Calculations on a free-standing fluorite (Fm-3m) CeO2(110) slab with 8 cation layers (with 1 H2O taken up on each face per 42 Å² cell) with LDA on r2SCAN+rVV10 geometries (remark: not checked against measurements) yield an energy relative to the bulk cubic (fluorite, Fm-3m) phase and free H2O at 0 K of 289.8 meV per cation.